First-principles data

Formula & Symmetry & System & Functional & Remark & A_iso(⁶⁹Ga) [MHz] & Axial hyperfine coupling constant b of ⁶⁹Ga (with A∥ = a + 2b) [MHz] \\
\hline
wurtzite gallium(III) nitride & P63mc, #186 & complex of a boron dopant on a gallium site and a calcium dopant on a gallium site, charge 0, spin 1/2, about Cs symmetry, nucleus: Ga with 4 N at 1.93 to 1.96 Å, 1.96 Å from the atom with the most spin & HSE06 & the isotropic part lacks core polarization & -94.2 & 3.01 \\
β-Ga2O3 & C2/m & Li on Ga's site next to a vacancy of O, charge +2, spin 1, on the Ga site with 4 O at a mean 1.84 Å and the O site with 3 Ga at a mean 1.91 Å, about Cs symmetry, nucleus: Ga with 4 O at 1.83 to 1.87 Å, 3.31 Å from the atom with the most spin, mean of 2 alike & DD-PBE0 on HSE06 geometries & the isotropic part lacks core polarization & -9.20 & 0.28 \\
zincblende gallium(III) arsenide & - & complex of antisite arsenic on the gallium sublattice and antisite gallium on the arsenic sublattice, charge -1, spin 1/2, about C3v symmetry, nucleus: Ga with 4 As at 2.45 to 2.46 Å, 6.11 Å from the atom with the most spin, mean of 6 alike & PBEsol on HSE06 geometries & this charge is never the stable one; the isotropic part lacks core polarization & 86.6 & 1.59 \\